Calculated properties

Task: estimate the r2SCAN+rVV10 result for hexagonal InGaO₃ (P6₃/mmc).
Answer: electron DOS mass 0.23 m0, density of states effective mass of holes mdh 7.76 m0, smallest splitting between the lowest and next conduction bands near the conduction band minimum 1.93 eV, minimum directional electron effective mass 0.22 m0, heaviest principal electron mass 0.23 m0 and magnitude of the exchange splitting of the conduction band edge 0.00 eV

Q: What does r2SCAN give for ZrBi (Cmcm)?
A: The width of the spectral range with hyperbolic behavior is 0.00 eV, the C* is 4, the CIE 1976 lightness (L*) is 76, the a* (redness/greenness) is 0.00, the b* is 4 and the smallest principal plasma frequency ħω_p is 1.89 eV.

Task: estimate the HSE06 result for Cu₂ZnSiTe₃S (P1).
Answer: calculated band-gap energy 1.5 eV

Task: estimate the r2SCAN, from the optical spectrum result for Ni4Al3Ge (R-3m).
Answer: intraband plasma frequency 6.80 eV

Q: What does rev-vdW-DF2 give for HgZrS₂ (P3̄m1)?
A: The cell volume per atom is 26 Å³ per atom.

Q: What does r2SCAN, harmonic give for Ba₃GeO₅ (I4/mcm)?
A: The lowest Γ-point optical phonon frequency (r2SCAN, negative if imaginary) is -37 cm-1, the r2SCAN maximum zone-center phonon frequency without the nonanalytic correction is 754 cm-1, the lowest r2SCAN vibrational frequency among modes that double the unit cell (negative for an imaginary mode) is -81 cm-1, the phonon ω_min (r2SCAN, negative if imaginary, else 0) is -81 cm-1 and the ω_max (r2SCAN) is 774 cm-1.

Q: What does r2SCAN give for Mg3GaN (Pm-3m)?
A: The density is 3.38 g/cm^3, the energy relative to competing phases is 91 meV per atom, the cohesive energy is 3.01 eV atom⁻¹ and the density of states at the Fermi energy is 0.27 per eV per atom.

Q: What does r2SCAN give for a (103) slab of HfTi₂N₃ (Immm)?
A: The vacuum work function is 2.4 eV.

Task: estimate the r2SCAN result for Ca2AgTaO6 (P21/m).
Answer: cell volume per atom 13 Å³ per atom

Task: estimate the derived from perturbation theory for the dielectric response (r2SCAN) result for SmInS₃ (Pnma).
Answer: refractive index for light polarised along the slowest principal axis 2.93 and average transverse effective charge of indium 3.80 e

Task: estimate the r2SCAN, for the best-conducting or the mean polarisation result for SmMo₆S₈ (R3̄) (remark: above a zero of ε1 at 0.53 eV that is too damped to count).
Answer: lowest plasmon energy for the most conductive or the average polarisation 20.92 eV

Q: What does r2SCANh give for CuIn₃Sb₂Te₂ (P4̄m2)?
A: The calculated band-gap energy is 0.6 eV.

Task: estimate the r2SCAN result for La₃B₂N₃ (P2/m).
Answer: enthalpy of formation -1.3 eV atom⁻¹

Q: What does r2SCAN+rVV10 give for Y4Bi3 (I-43d)?
A: The cell volume per atom is 29 Å³ per atom.

Task: estimate the r2SCAN+U, with HSE06's ε∞ result for Ho₃WO₇ (C222₁).
Answer: static relative permittivity 28

Task: estimate the HSE06 result for SrZn₂O₃ (Cmc2₁).
Answer: minimum direct CB1–CB2 splitting near the CBM (HSE06, up to 5 eV) 2.70 eV

Task: estimate the isotropic Eliashberg theory in r2SCAN result for Zr₄MoC₄ (I4/m).
Answer: Tc (isotropic Migdal–Eliashberg) 1.7 K

Q: What does HSE06 give for ordered Mg₀.₈Zn₀.₂S (R3m)?
A: The calculated minimum direct energy gap is 3.92 eV.

Task: estimate the r2SCAN+rVV10 result for a (100) slab of Sb₂OSe₂ (C2/m).
Answer: specific surface energy 0.2 J m-2

Task: estimate the r2SCAN+rVV10 result for K₂SnTe₅ (I4/mcm).
Answer: bulk modulus 21 GPa

Task: estimate the r2SCAN, without spin-orbit coupling, over all directions result for ZrTe₂O₈ (C2/c).
Answer: CBM effective mass 0.48 m0

Task: estimate the r2SCAN+rVV10 result for a (201̄) slab of Tl₃AsS₃ (Cm).
Answer: specific surface energy 0.2 J m-2

Q: What does r2SCAN give for a (010) slab of Ba₃Ge₂B₆O₁₆ (P1̄)?
A: The specific surface energy is 0.7 J m-2.

Q: What does r2SCAN give for ordered Mg₀.₈Zn₀.₂O (I4/m)?
A: The density is 4.32 g/cm^3, the energy relative to competing phases is 17 meV per atom and the cohesive energy is 4.94 eV atom⁻¹.

Task: estimate the r2SCAN result for Cu₂MgSiSe₄ (Pmn2₁).
Answer: calculated minimum direct energy gap 1.34 eV

Q: What does PBEsol give for HfNbN (P4/nmm)?
A: The enthalpy of formation is -1.2 eV atom⁻¹.

Task: estimate the PBE0 result for Ca₂Hf₇O₁₆ (R3̄) (remark: without LO-TO splitting).
Answer: highest-frequency Γ mode without LO–TO splitting 806 cm-1

Q: What does perturbation theory (r2SCAN) give for PS₂ (P2₁)?
A: The electronic contribution to the dielectric constant as entered in AMSET is 6.2.

Task: estimate the r2SCAN+rVV10 result for rock-salt SnSb (Fm3̄m).
Answer: calculated band-gap energy 0.0 eV
Experimentally, SnSb (phase not stated) has a band gap of 0 eV (a metal, no gap).

Q: What does r2SCAN give for Ta₃Ru₄Cu (Im3̄m)?
A: The density is 14.06 g/cm^3, the energy relative to competing phases is 16 meV per atom, the cohesive energy is 6.96 eV atom⁻¹ and the density of states at the Fermi energy is 0.39 per eV per atom.

Q: What does r2SCAN give for Na₂Sr₃Pd (Cmmm)?
A: The net magnetization is 0.0 μB per atom.

Q: What does r2SCAN give for ordered AgIn₀.₅Ga₀.₅S₂ (I4̄)?
A: The largest principal value of the r2SCAN BTE lattice thermal conductivity tensor at 300 K is 0.84 W/m·K.